Calculated properties

SOGGA11 predicts that Rb2OsF2Cl4 (C2/m) has a largest spin moment on one atom of 1.391 μB.
r2SCAN-L predicts that BaCu3H2O10V2 (C2/m) (remark: not the ground state) has a largest spin moment on one atom of 0.667 μB.
DFT-LDA predicts that the IrO4Rb4(100) surface (I4/m) (4.1 Å thick layer) (remark: not the ground state) has a largest spin moment on one atom of 1.441 μB.
PBEsol+SOC gives Cl6K2Pu (C2/m) a largest spin moment on one atom of 3.840 μB and a largest orbital moment on one atom, in size of 2.897 μB.
r2SCAN+rVV10 predicts that F3O3V2 (P1) has a largest spin moment on one atom of 0.503 μB.
GGA-PBEsol gives a (010) film of Ca2MnO4 (ca. 14 Å thick, in the ordered crystal's own setting, outermost Ca sites occupied by Mg) a largest spin moment on one atom of 2.598 μB.
GGA-PBEsol predicts that the MoNiO4(110) surface (Cmcm) (14.1 Å thick layer) has a largest spin moment on one atom of 1.589 μB.
r²SCAN gives the Fe2GeO5(001) surface (Cmcm) (14.2 Å thick layer) a largest spin moment on one atom of 4.001 μB, a density of states within about 0.2 eV of the Fermi level of 0.200 states/eV per atom and a spin polarisation near the Fermi level of -80.32 %.
r²SCAN gives BaCrO7P2 (P-1) a largest spin moment on one atom of 3.303 μB.
SCAN+rVV10 predicts that CoF6Pt (R-3) has a largest spin moment on one atom of 2.740 μB.
PBEsol+U gives AuCoK2O4 (Amm2) a largest spin moment on one atom of 2.893 μB.
HSE12s gives a (001) film of Mo (thickness ≈ 8 Å, Fe substituted for the outermost Mo) a largest spin moment on one atom of 3.560 μB.
HSE predicts that BaO5RuSr2 (Imm2) has a largest spin moment on one atom of 0.272 μB.
r²SCAN gives neutral interstitial Os in BaCoO6Os (P312) (periodic cell with 27 atoms) (remark: doubtful) a largest spin moment on one atom of 1.281 μB.
HSE predicts that the Br4Cl2RuTl2(110) surface (C2/m) (11.3 Å thick layer) has a largest spin moment on one atom of 1.516 μB.
r²SCAN predicts that Se at the P position in a sheet of CaPS3 (1 of 6 replaced) (remark: doubtful: the cell's symmetry or starting geometry may have kept it from a lower structure) has a largest spin moment on one atom of 0.165 μB.
HSE predicts that the Cl4Gd2S(001) surface (C2/c) (3.4 Å thick layer) has a largest spin moment on one atom of 6.992 μB.
HSE predicts that the CsF6FeGa(11-20) surface (P312) (10.8 Å thick layer) has a largest spin moment on one atom of 3.617 μB.
r2SCANh gives Br6MnTl2 (Fm-3m) a largest spin moment on one atom of 3.322 μB.
PBEsol+SOC predicts that FeLa2LiO6 (R-3) (remark: not the ground state) has a largest spin moment on one atom of 2.289 μB and a largest orbital moment on one atom, in size of 0.001 μB.
HISS predicts that the Cl6HgMnRb2(100) surface (Fm-3m) (10.8 Å thick layer) (remark: not the ground state) has a largest spin moment on one atom of 4.603 μB.
DFT-LDA gives AlCr2S6Sc (R3) a largest spin moment on one atom of 2.667 μB.
HSE predicts that the (010) surface of In2MnNiO6 (P21/c) (8.0 Å film) has a largest spin moment on one atom of 2.820 μB.
mTASK predicts that the Li3Ni2O6Sb(010) surface (C2/m) (8.9 Å thick layer) has a largest spin moment on one atom of 1.699 μB.
TASK predicts that the CsMoO3(110) surface (P21/m) (8.0 Å thick layer) has a largest spin moment on one atom of 1.028 μB.
MS0 gives the Cs2H6MnNa(11-20) surface (P-3m1) (12.4 Å thick layer) a largest spin moment on one atom of 1.960 μB.
optPBE-vdW gives the Fe2O7P2(010) surface (C2/m) (8.0 Å thick layer) a largest spin moment on one atom of 3.561 μB.
MGGAC predicts that CoGaPtTi (R3m) has a largest spin moment on one atom of 1.721 μB.
r2SCAN+D3(BJ) gives CsTe2Ti (C2/c) a largest spin moment on one atom of 0.968 μB.
DFT-LDA gives a neutral Mg vacancy defect in K2MgSnTe4 (I-42m) (periodic cell with 32 atoms) a largest spin moment on one atom of 0.000 μB.
HSE12 gives Br6CrCs2K (Fm-3m) a largest spin moment on one atom of 3.037 μB.
SOGGA gives Mn at the Sn position in atokite (Pd3Sn) (1 of 8 replaced) a largest spin moment on one atom of 3.948 μB.